Calculated properties

a-SiO$_2$ terminated by OH at an areal density of 4.1 nm⁻², band of the C-C stretch of CH bonded to two C and Ru (the lower in wavenumber of 2 such; one mode per cell) at the reacting site before the step O-H* + O-Ru(C5H5)* → (O)2Ru* + CpH (earlier: RuCp2 binds at O-H and loses Cp as CpH), cell area 1.5 nm²
functional: GGA-PBEsol
remark: not checked against measurements; one small patch, and a learned potential made the glass
integrated IR absorption intensity per cell, polarised along the surface normal: 0.0 km/mol